First-principles data

Bi₃Te₂Se₂ (#12) by r2SCAN+rVV10 → charge-current spin polarization Pj (majority spin positive) 0.00 %, √⟨v_F²⟩ 7.00 10⁵ m/s, smallest principal value of the plasma frequency tensor 2.36 eV, ρλ product 25.8 10⁻¹⁶ Ω m², minimum ρλ over the transport axes 16.3 10⁻¹⁶ Ω m², ρλ along the worst axis 52.3 10⁻¹⁶ Ω m²
Nb₂SrO₄ (#57) by HSE06 → E_form -2.8 eV per atom
ZnCu₂SiSe₃S (#8) by r2SCANh → E_form -0.6 eV per atom
Sc₅La₃O₁₂ (#230) by r2SCAN → atomic volume 14 Å3/atom
Sc₂SeO₆ (#19) by DD-RSH-CAM with spin-orbit coupling → calculated bandgap 6.2 eV
WTaS₄ (#187) by optB86b-vdW → magnetization M 0.0 μB/atom
Sn₃Pb₃Zr₁₀ (#189) by r2SCAN → E_form -0.5 eV per atom
MgBaF₄ (#36) by r2SCAN → r2SCAN Boltzmann-transport lattice thermal conductivity κl along the best-conducting direction at 300 K 1.98 W m⁻¹ K⁻¹
SnPd₂Ca₂ (113̄) (#15) by r2SCAN → WF 3.5 eV
orthorhombic perovskite GaSmO₃ by r2SCAN+rVV10 → E_form -3.0 eV per atom
AlCdAgTe₃ (#122) by r2SCAN → calculated bandgap 1.4 eV
ScCuBa₂O₄ (#123) by HSE06, on the structure from r2SCAN, of the electrons alone, at long wavelengths → birefringence at the HSE06 level 0.020, n_HSE06 2.016